At the LDA level, ordered Si0.75Ge0.25C in P-43m, cubic (remark: doubtful: it includes the strain energy of another functional's geometry) shows an E_mix (ref. SiC and GeC, both F-43m) of 5.438 meV atom⁻¹.